Al6P3Sb2As (C2); HSE06@PBE; calculated smallest direct gap: 1.496 eV
monoclinic TiWNi₄(100) slab (#12), d_slab = 15.7 Å; PBE; surface energy: 2.5 J/m²
trigonal Al₂BAs₃(112̄0) slab (#156), d_slab = 3.8 Å; HSE06; calculated band gap: 2.3 eV
NaLiNb2O6 (R3), Mo substituting for Nb (site 1 of 2), 1 in 8; PBE (remark: doubtful: the moment doesn't fit the electron count, so bands are partly filled on this k-mesh); net spin moment of the cell: 0.778 μB; largest spin moment on one atom: 0.520 μB
tetragonal Sr₂HfZrO₆ (#87); PBE (remark: doubtful: it includes the strain energy of another functional's geometry); energy of mixing from SrHfO3 and SrZrO3 in the I4/mcm structure: 0.214 meV/atom
tetragonal Ta₂Co(101) slab (#140), d_slab = 9.5 Å; PBEsol; surface energy: 3.1 J/m²
orthorhombic Co₂NiSi₆ (#71), neutral silicon vacancy (V_Si) (4-fold site), 36-atom cell, chemical potentials of the pure elements; r²SCAN; formation energy: 2.3 eV
CuPt-ordered In₀.₅Ga₀.₅Sb(112̄0) slab, d_slab = 11.4 Å; PW91; ionization energy: 4.6 eV
InGaSeTe, neutral indium vacancy (V_In) in a sheet, 36 atoms per supercell; PBE (remark: doubtful); work function: 5.1 eV
ScGa2AlO6 (Cm); PBE; lattice constant a: 11.35 Å; lattice constant b: 3.061 Å; lattice constant c: 6.446 Å
monoclinic In₂Ga₄P₅As (#6); PET-OMAD-S (machine-learned potential); bulk modulus: 71 GPa
trigonal ordered In₀.₅Ga₀.₅P (#156); HSE06; calculated band gap: 1.3 eV; vs measured: In0.5Ga0.5P (alloy, F-43m): band gap = 1.9 eV (298 K, direct, random alloy (disordered Ga/In))